Compound  Space group  System  Functional  Remark  Electron effective mass [m_e]
C2HgN2  I-42d  +4.5% shear strain between [110] and [001]  r2SCAN+D3(BJ)  -  1.22
BaLaAlO₄  I4mm  -  DFT-PBEsol  -  0.60
Ca₃Mg₆Sb₂NAs₃  P31m  -  DFT (r2SCAN)  doubtful  0.21
C₄H₄TlI₃N₂  P1̄  -  DFT (LDA)  doubtful  1.86